DFT results

tetragonal Ag$_3$MnZn$_{12}$ [P4/mmm, #123] | DFT-r2SCAN | mean net atomic charge of Mn from Bader analysis 0.43 e | mean net atomic charge of Ag from Bader analysis -0.37 e | mean net atomic charge of Zn from Bader analysis 0.06 e
monoclinic Li$_2$NpTe$_4$Tl$_2$ [C2/m, #12] | r2SCAN+rVV10 | mean net atomic charge of Li from Bader analysis 0.87 e | mean net atomic charge of Tl from Bader analysis 0.50 e | mean net atomic charge of Np from Bader analysis 1.69 e | mean net atomic charge of Te from Bader analysis -1.11 e
cubic CuPt$_4$Se$_8$ [F$\bar{4}$3m, #216] | DFT-r2SCAN | mean net atomic charge of Cu from Bader analysis 0.43 e | mean net atomic charge of Pt from Bader analysis 0.19 e | mean net atomic charge of Se from Bader analysis -0.15 e
orthorhombic ordered SrTe$_{0.5}$Se$_{2.5}$ [P2$_1$2$_1$2, #18] | r2SCAN+rVV10 | mean net atomic charge of Sr from Bader analysis 1.51 e | mean net atomic charge of Te from Bader analysis 0.88 e | mean net atomic charge of Se from Bader analysis -0.78 e